r2SCAN run on Sn9Si2C (P3m1), -0.8% uniaxial strain along [1-100] finished: volume = 29.1 Å³/atom
r2SCAN+rVV10 run on CuAu-type NiPt finished: volume = 13.0 Å³/atom
PET-MAD-S 1.6 (machine-learned potential) run on Al1 In2 Sb4 Y1 (I4/mmm) finished: volume = 27.9 Å³/atom
PBEsol run on Sr2TaNO3 (Immm) finished: volume = 14.5 Å³/atom
SevenNet-l3i5 (machine-learned potential) run on SrInVF6 (P312) finished: volume = 20.2 Å³/atom
r2SCAN run on Sc2CoCGe (C2/m) finished: volume = 14.1 Å³/atom
r2SCAN run on Ba4SbTe2I (Fmmm) finished: volume = 44.7 Å³/atom
MACE-MPA-0 (machine-learned potential) run on Mn1 O4 Ti1 V1 (Cm) finished: volume = 11.4 Å³/atom
SevenNet-l3i5+D3(BJ) (machine-learned potential) run on C1 Cl2 F2 (Fdd2), at 2 GPa (remark: doubtful: it relaxed to a cell whose proportions differ from the given one's by over 8%) finished: volume = 17.1 Å³/atom
PET-OMat-S (machine-learned potential) run on Ag2 Pb1 Sn3 (Pn-3m) finished: volume = 26.9 Å³/atom
PBEsol run on Al2 Au6 Ir1 Ni3 (P3m1) finished: volume = 15.5 Å³/atom
rSCAN run on C1 Ge1 Y3 (Pm-3m) finished: volume = 22.2 Å³/atom
PBEsol run on Ti8C2N3 (C2/m), +1.5% biaxial strain in the (001) plane finished: volume = 11.8 Å³/atom
SG4 run on Cu2 Ge1 Mg1 Se4 (I-4) finished: volume = 22.2 Å³/atom
PBEsol run on ScIrRh2 (P4/mmm) finished: volume = 14.6 Å³/atom
r2SCAN+D3(BJ) run on Bi1 P1 Te1 Zn1 (R-3m) finished: volume = 25.8 Å³/atom